GeKSb in P63mc by r²SCAN -> electron effective mass 0.09 mₑ
NaAgCl2 in P4/mmm, 1 + 1 superlattice by GGA-PBE -> electron effective mass 0.31 mₑ
AlAsGaSb in Cm, (4,4) superlattice by GGA-PBE (remark: doubtful) -> electron effective mass 0.15 mₑ
MoTeSe in P63mc by rev-vdW-DF2 -> electron effective mass 0.53 mₑ
2H-CuScO2 in P63/mmc by GGA-PBEsol -> electron effective mass 0.99 mₑ
wurtzite AlSb by GGA-PBE -> electron effective mass 0.15 mₑ; vs experiment: AlSb (F-43m): electron mass = 0.3 m_e (approximate)
OsAsP in P21212, 2 + 2 superlattice by GGA-PBEsol -> electron effective mass 1.07 mₑ
AlAs4Ga2In in P-4m2, (1,1) superlattice by optB88-vdW -> electron effective mass 0.03 mₑ
bulk Janus 3R-MoSSe by optB88-vdW -> electron effective mass 0.71 mₑ
Al2As2GaP in Imm2 by GGA-PBE (remark: doubtful) -> electron effective mass 0.23 mₑ
KLiNbO6Ta in R3, (2,2) superlattice by r²SCAN+D3(BJ)-ATM (remark: doubtful: the result may have an error that comes from the set-up or the analysis) -> electron effective mass 1.16 mₑ
NaLiTaNbO6 in R3, 1 + 1 superlattice by r²SCAN -> electron effective mass 1.31 mₑ
GaInSSe in Pm, (3,3) superlattice by r²SCAN (remark: doubtful: the k-points may have missed a band edge, or a crossing of bands) -> electron effective mass 0.30 mₑ
wurtzite AlAs in P63mc by GGA-PBE -> electron effective mass 0.19 mₑ; vs experiment: AlAs (zincblende, F-43m): electron mass = 0.35 m_e (300 K)
AlGaO3 in Cm, 1 + 1 superlattice by GGA-PBEsol -> electron effective mass 0.40 mₑ
Ag2TaNbO6 in R32, 2 + 2 superlattice by r²SCAN -> electron effective mass 0.48 mₑ
ordered ZnS0.5Se0.5 in P3m1 by LDA -> electron effective mass 0.14 mₑ
WTeO6 in R32, 2 + 2 superlattice by GGA-PBEsol -> electron effective mass 0.48 mₑ
Cl4Ti in P2/c by PBE+D3(BJ) (remark: doubtful) -> electron effective mass 3.80 mₑ
BrClCsISn in P4/mmm, (1,1) superlattice by MS2 (remark: doubtful: the gap is so narrow that the bands may be inverted) -> electron effective mass 0.07 mₑ
KTlTeCl6 in F-43m, 1 + 1 superlattice by r²SCAN -> electron effective mass 0.55 mₑ
ordered SrSe0.5S0.5 in P4/mmm, (3,3) superlattice by GGA-PBE (remark: doubtful) -> electron effective mass 0.41 mₑ
B2InO6Sc in R32, (2,2) superlattice by LDA -> electron effective mass 0.65 mₑ
As4PdPt in C2, (2,2) superlattice by GGA-PBE (remark: doubtful: the k-points may have missed a band edge, or a crossing of bands) -> electron effective mass 0.15 mₑ
AgAu2NaO2 in Cmme, (1,1) superlattice by GGA-PBEsol -> electron effective mass 1.14 mₑ
CsLuSSe in P21/m, (2,2) superlattice by GGA-PBEsol (remark: doubtful) -> electron effective mass 0.42 mₑ
AlAs2GaIn2P2 in Pm, (1,1) superlattice by GGA-PBE -> electron effective mass 0.04 mₑ
Sr2ZrTiO6 in P4/mmm, 2 + 2 superlattice by GGA-PBEsol -> electron effective mass 0.64 mₑ
SSe2TeZn4 in Pm, (1,1) superlattice by WC -> electron effective mass 0.11 mₑ
AlAsGaP in Pm, (1,1) superlattice by GGA-PBE -> electron effective mass 0.12 mₑ
NbO8TaY2 in P-4m2, (1,1) superlattice by GGA-PBE -> electron effective mass 0.47 mₑ
AlGaN2 in P3m1, 4 + 4 superlattice by GGA-PBE -> electron effective mass 0.27 mₑ